Computed values

When Zr(C₂H₄)Cl₃ on aluminum-terminated D0₂₃-structured ZrAl₃(110) is calculated with rev-vdW-DF2, the Zr–H bond length in the adsorbate is 2.25 Å and the longest Zr-Cl bond length in the adsorbate is 2.56 Å.